## Ag5In in #189, substitutional Pb on the In site (Pb(In)), on 1 of 6 sublattice sites
HSE06 results
substitution energy: 0.64 eV

## D022 vanadium trialuminide, substitutional Rh on the Al site (Rh(Al)) (site 2 of 2), on 1 of 27 sublattice sites
PBEsol results
substitution energy: -0.44 eV